First-principles data

According to HSE06 ΔSCF on r²SCAN geometries, Au_{Cd} in cadmium(II) telluride (charge -1, atom: Cd with 4 Te at 2.80 to 2.86 Å, 4.6 Å from the defect) (remark: such values missed their lab check, which had only other elements) has a Cd 3d core-level shift relative to the perfect crystal of -0.33 eV.